First-principles data

Within rev-vdW-DF2, an ordered monolayer of the alcohol C18H38O (R-OH → RO* + H*, R = octadecyl, H* on a surface anion) on unfunctionalized MgO(100) (remark: this kind of calculation missed its lab check; at one density or more, protons moved, so the layer isn't quite the equation's product) is found to have a packing density with the lowest energy per molecule among 3.25, 3.79 and 4.55 of 4.55 molecules/nm².
Pt on In's site in zinc-blende InP (space group F-43m) (net spin 3 μB at charge 0 and 2 μB at charge -1) was studied in hybrid DFT (HSE06) (remark: the spin is unsure; such values missed their lab check), where its lattice relaxation energy in charge state 0, starting from the relaxed structure of charge state -1 equals 0.22 eV, its Huang–Rhys factor in charge state 0, starting from the geometry of charge state -1 equals 18, its accepting-mode phonon energy ħΩ for charge state 0, along the 0/-1 configuration coordinate equals 11 meV, its lattice relaxation energy in charge state -1, starting from the relaxed structure of charge state 0 equals 0.19 eV, its Huang–Rhys factor in charge state -1, starting from the geometry of charge state 0 equals 16 and its accepting-mode phonon energy ħΩ for charge state -1, along the 0/-1 configuration coordinate equals 11 meV.
the reaction Al(dmap)Cl2* → Al(dmap)Cl* + Cl* on Al/Cu-terminated θ-CuAl2(101) (dmap: 1-dimethylamino-2-propoxide) was studied in RPBE//rev-vdW-DF2, where its activation energy from the adsorbed reactant equals 0.32 eV and its apparent activation energy relative to the gas-phase reactant equals 0.03 eV.
An O atom (bonded to 3 Hf at 2.06 to 2.12 Å; 1.5 Å from the defect's centre; 5.9 Å into the amorphous HfO2 from the other interface) at interstitial H (charge +1; 4.7 Å into the amorphous HfO2 from the interface) in a stack of amorphous Al$_2$O$_3$ capped with amorphous HfO$_2$ was studied in HSE06 ΔSCF (remark: atoms' shifts narrowly missed their lab check; one small model of the interface), where its O 1s CLS vs. mean BE inside defect-free a-HfO$_2$ equals 0.31 eV.
Within r²SCAN on r²SCAN+rVV10 geometries, a surface W atom (bonded to 10 W, and to S of the adsorbate; level with the adsorbate-free surface's top heavy atom; one of 3 alike) beside reacted SF4 (split into S (on W) and 4 × F (on W)) on pristine tungsten (110) substrate (coverage 0.88 per nm²) (remark: other products may be lower) is found to have a ground-state q$_{Bader}$(W) of 0.23 e and a Bader charge of W with the core hole (hole charge included) of -0.34 e.
Ir on Zn's site in wurtzite ZnO (space group P63mc) (net spin 2 μB at charge +1 and 3 μB at charge 0) was studied in DFT (r2SCAN) (remark: one charge would lose its carrier to a band), where its mass-weighted atomic displacement between the relaxed +1 and 0 charge states equals 11.11 amu^½ Å and its largest shift in atomic position between the relaxed +1 and 0 charge states equals 0.86 angstrom.
the reaction Ru(C2H5)Cp(CO)2* → Ru(C2H5)Cp(CO)* + CO* on Ru(0001) precovered with 7.5 CO per nm² (1.59 nm² cell) was studied in RPBE//rev-vdW-DF2, where its apparent activation energy relative to the gas-phase reactant equals 1.93 eV and its coverage-induced shift of the transition-state energy from its clean-surface value, both relative to the gas phase equals 2.22 eV.
Within DFT (PBEsol), interstitial He in rutile GeO2 (space group P42/mnm) (in the lowest form on its migration path) (remark: not checked against measurements) is found to have a relaxation volume in charge state 0 of 3.9 Å^3.
The reaction AsH2C(CH3)3(g) → AsHC(CH3)3* + H* (dissociative adsorption) at the two atoms of one dimer (bare Ge and bare Ge) on otherwise Cl-terminated Ge(001)-(2×1) (2.56 nm² cell) was studied in RPBE//r²SCAN+rVV10 (remark: r2SCAN+rVV10 missed its lab check on barriers), where its transition-state energy relative to the adsorbed state equals 0.97 eV, its ΔE$_{TS}$ with reactants at infinite separation as reference equals 0.22 eV and its reverse activation energy equals 0.77 eV.
the breaking of the Si–H bond in SiH(OH)$_2$-H by aqueous OH⁻ (3 further explicit waters, etchant at 1 mol/L, associative path) was studied in r²SCAN-D4/SMD//B3LYP-D4 (remark: this method missed its lab check), where its relative Gibbs energy of the pre-reactive complex (25 °C, separated reactants as zero) equals -14.0 kJ/mol, its first transition-state free energy referenced to the reactants at infinite separation (silicon–oxygen bond formation, 25 °C) equals 32.7 kJ/mol, its G(first intermediate, adduct) − G(separated reactants) at 25 °C equals 3.9 kJ/mol, its G$_{rel}$(TS2) at 25 °C (Si–H bond rupture, isolated reactants = 0) equals 23.0 kJ/mol, its G$_{rel}$ of intermediate 2 after bond scission and attachment of a new group to the center (25 °C, reference: separated reactants) equals -14.6 kJ/mol and its TS3 free energy referenced to the free reactants (H transfer, 25 °C) equals -13.1 kJ/mol.
Within TASK, Mg_Ga near the a-HfO$_2$/a-InGa$_3$Zn$_2$O$_8$ interface (0.5 Å into the amorphous InGa3Zn2O8 from interface 2, at a site bonded to 4 O) (remark: one site in one model; a metastable level in HSE06; the same calculation in HSE06 missed its lab check) is found to have a Fermi level above the amorphous InGa$_3$Zn$_2$O$_8$ VBM at which charge states 0 and -1 have equal formation energy of 0.10 eV.
Within r²SCAN ΔSCF on r²SCAN+rVV10 geometries, a C atom (in C4H10GaO3; bonded to 2 H, O and C) of the adsorbed product of the step O-GaEt2* + O3 → O-GaEt(CH2CH2-OOOH)* (earlier: GaEt3 binds at O-H and loses Et as C2H6) on α-cristobalite SiO2(101) with 4.9 single silanols per nm² (coverage 0.61 per nm²) (remark: its lab check passed, but had no case like this; the product may have lower forms) is found to have a C 1s core ionization energy (relative to the vacuum level of the surface with no adsorbate, calibrated using one experimental peak) of 291.66 eV.
Within r²SCAN with HSE06 band edges, zirconium substituting for silicon in silicon carbodiimide nitride (space group Aea2, orthorhombic) (with chemical potentials relative to the elements of -4.49 eV for Zr and -2.98 eV for Si) (remark: the host itself is unstable; the chemical potentials are unsure; not converged with the cell's size; an unsure finite-size correction; not checked against measurements) is found to have a formation energy (charge -3, Fermi level at VBM) of 16.42 eV.
the aqueous conversion of [Cr(CH3N5)(OH)2(H2O)3]⁺ (octahedral, quartet, ligand bound by 1 ring N, protonated at ring N) to [Cr(CH2N5)(OH)(H2O)4]⁺ (octahedral, quartet, ligand bound by 1 ring N) (balanced by liquid water; ligand, in any protonation state: 5-aminotetrazolate) was studied in PBE0-D3(BJ)/SMD//B3LYP-D4 with no outer waters (remark: not checked against measurements), where its standard Gibbs energy difference (products − reactants) at 25 °C equals 12.6 kJ/mol.
an extra Ni atom in amorphous HfAl2O5 (charge 0, mean over cells' lowest sites) was studied in DFT (r2SCAN) (remark: this method missed its lab check; a learned potential made the glass), where its first-neighbour distance of the Ni atom equals 1.81 angstrom.
Cobalt substituting for indium in indium gallium zinc oxide (space group R3m, rhombohedral) (ordered model, charge +1, 1 unpaired electron, no free-carrier scattering, 1e20 defects/cm³) was studied in r²SCAN + T-matrix and Boltzmann transport (remark: this method missed its lab check on dopants that give free carriers; the defect's scattering is probably a little low; leaves out scattering by the defect's spin or reorientation; the change in the bonds probably reaches beyond the atoms calculated; the real, disordered material conducts heat much less well), where its average defect scattering rate of 0.5 THz phonons from the force-constant difference alone equals 0.014 ns⁻¹, its average defect scattering rate of 1 THz phonons from the force-constant difference alone equals 0.21 ns⁻¹, its average defect scattering rate of 1.5 THz phonons from the force-constant difference alone equals 1.2 ns⁻¹, its average defect scattering rate of 2 THz phonons from the force-constant difference alone equals 3.1 ns⁻¹, its average defect scattering rate of 3 THz phonons from the force-constant difference alone equals 38 ns⁻¹ and its average defect scattering rate of 4 THz phonons from the force-constant difference alone equals 56 ns⁻¹.